Computed values

Formula & Space group & Functional & Remark & Result \\
\hline
YFeRu & Imma & DFT (r2SCAN) & - & site moments (Y) -0.31 μB; site moments (Fe) 2.84 μB; site moments (Ru) 0.66 μB \\
Sr$_{2}$MgCu$_{3}$Sn$_{4}$ & P-4m2 & DFT (r2SCAN) & - & resistivity times mean free path along worst axis 30.5 ×10⁻¹⁶ Ω m² \\
FrCl4 & P1 & hybrid DFT (HSE06) & - & calculated least direct gap 3.03 eV; calculated band gap with spin-orbit coupling 3.03 eV; calculated least direct gap with spin-orbit coupling 3.03 eV \\
Y$_{2}$RhIr$_{3}$Ga$_{4}$ & P-4m2 & DFT (r2SCAN) & - & nearest neighbours (Ir–Ga) 2.43 Å; nearest neighbours (Rh–Ga) 2.46 Å; nearest neighbours (Y–Rh) 3.18 Å \\
La2AlSn & Amm2 & DFT (r2SCAN) & - & shear modulus 33.9 GPa; Young's modulus 84.5 GPa; Poisson ratio 0.25; density 5.65 g/cm³; hydrostatic bulk modulus 55.2 GPa; universal anisotropy index 0.58 \\
AgBiF$_{4}$ & I4$_{1}$md & r²SCAN shifted to the HSE06 gap + SOC & - & onset of direct absorption at 1 per μm 4.28 eV; calculated onset above band gap 0.18 eV; onset of direct absorption at 10 per μm 4.56 eV; direct absorption at 589 nm 0.00 per μm; efficiency of an ideal solar cell 0.5 μm thick by direct absorption 0.0 % \\
Zr$_{6}$Ir$_{7}$Al$_{16}$ & Fm-3m & DFT (r2SCAN) & metallic, and in good metals electrons carry most of the heat & bulk over shear modulus 1.76; longitudinal sound speed 5.99 km/s; transverse sound speed 3.40 km/s; mean sound speed 3.78 km/s; Debye temperature 447 K; minimum lattice thermal conductivity 1.1 W/(m K) \\
K$_{2}$BiScSe$_{4}$ & P2/m & r²SCAN+rVV10 shifted to the HSE06 gap & - & refractive index at long wavelengths 2.67; electronic permittivity 7.13; refractive index at 589 nm 2.99; birefringence at long wavelengths 0.338; birefringence at 589 nm 0.551; onset of direct absorption at 1 per μm 2.78 eV \\